Computed values

With r2SCAN+rVV10, we obtain for KLiB2Br8 (R-3) an E_f of -1.0 eV per atom.

Calculations on SmBCO (SmBCO) with r²SCAN yield a nearest-neighbour Cu–O distance of 1.85 angstrom, a nearest-neighbour Sm–O distance of 2.43 angstrom and a nearest-neighbour Ba–O distance of 2.75 angstrom.

With r2SCAN+rVV10, we obtain for orthorhombic C4H4O6Pb (P212121, orthorhombic) a band gap pressure coefficient of -43.4 meV/GPa, a calculated ∂Eg/∂(ln V) of 1.52 eV and a bulk modulus (K) of 35.1 GPa.

With r²SCAN, we obtain for tetragonal Ba8Hf3Sb4O24 (I4/mmm, tetragonal) a formation energy relative to the convex hull of 0.0 meV/atom, a cohesive energy Ec of 5.79 eV per atom, a density of 7.34 g/cm³ and a ΔHf (incl. SOC) of -2.866 eV per atom.